First-principles data

[TASK on r2SCAN geometries] Si-doped InN (P63mc, 6.25% of In sites substituted, 2.0×10²¹ cm⁻³), periodically repeated neutral dopants, lattice constants fixed at the undoped r2SCAN values, no SOC (remark: the same calculation in HSE06 missed its lab check): theoretical electron-induced band gap change in the pristine host (jellium model, equal carrier density) = -0.103 eV, upward shift of the absorption onset energy (pristine host, same electron density, uniform neutralising background) = 2.265 eV, conductivity effective mass of the undoped host with an equal electron concentration in jellium = 0.525 mₑ, bare free-carrier plasmon energy of the impurity-free host with the same number of added electrons in jellium = 2.29 eV
[LAK on r2SCAN geometries] zinc-doped AlP (F-43m) with a dopant concentration of 3.8×10²⁰ atoms/cm³ (1.56% of the aluminum replaced), periodically repeated neutral dopants, lattice constants fixed at the undoped r2SCAN values, no SOC (remark: the same calculation in HSE06 missed its lab check): theoretical band gap change of the undoped host at the same hole concentration in a jellium background = 0.013 eV, hole optical mass in the jellium-doped pure host at equal carrier density = 0.661 mₑ, unscreened free-carrier plasma energy of the dopant-free host under p-type jellium doping to the same carrier concentration = 0.890 eV
[HSE06 on r2SCAN geometries] α-Ga2O3 (R-3c) doped with Hf on 3.12% of the Ga sites (1.3×10²¹ cm⁻³), periodically repeated neutral dopants, lattice constants fixed at the undoped r2SCAN values, no SOC (remark: this method missed its lab check): theoretical electron-induced band gap change in the pristine host (jellium model, equal carrier density) = -0.138 eV, conductivity effective mass of the undoped host with an equal electron concentration in jellium = 0.411 mₑ, bare free-carrier plasmon energy of the impurity-free host with the same number of added electrons in jellium = 2.08 eV
[r2SCAN meta-GGA] InGaZnO4 (R3m) with Ti on 4% of the In sites (4.9×10²⁰ cm⁻³), crystal with Ga and Zn in separate layers, periodic array of neutral dopants, at the undoped r2SCAN lattice, no spin-orbit coupling (remark: the same calculation in HSE06 missed its lab check): theoretical electron-induced band gap change in the pristine host (jellium model, equal carrier density) = -0.001 eV, upward shift of the absorption onset energy (pristine host, same electron density, uniform neutralising background) = 0.795 eV, conductivity effective mass of the undoped host with an equal electron concentration in jellium = 0.354 mₑ, bare free-carrier plasmon energy of the impurity-free host with the same number of added electrons in jellium = 1.38 eV
[LAK on r2SCAN geometries] InAlP2 (P-4m2) at a substitutional Cd doping level of 1.4×10²¹/cm³ (12.5% of Al positions), ordered alloy phase, periodic dopants in the neutral charge state, undoped r2SCAN lattice vectors, spin-orbit effects omitted (remark: the same calculation in HSE06 missed its lab check): theoretical band gap change of the undoped host at the same hole concentration in a jellium background = 0.048 eV, hole optical mass in the jellium-doped pure host at equal carrier density = 0.740 mₑ, unscreened free-carrier plasma energy of the dopant-free host under p-type jellium doping to the same carrier concentration = 1.59 eV
[LAK on r2SCAN geometries] heavily Be-doped InAlP2 (P-4m2) with 6.25% substitution on the Al sublattice (6.8×10²⁰ cm⁻³), ordered alloy phase, periodic dopants in the neutral charge state, undoped r2SCAN lattice vectors, spin-orbit effects omitted (remark: the same calculation in HSE06 missed its lab check): theoretical band gap change of the undoped host at the same hole concentration in a jellium background = 0.024 eV, hole optical mass in the jellium-doped pure host at equal carrier density = 0.705 mₑ, unscreened free-carrier plasma energy of the dopant-free host under p-type jellium doping to the same carrier concentration = 1.15 eV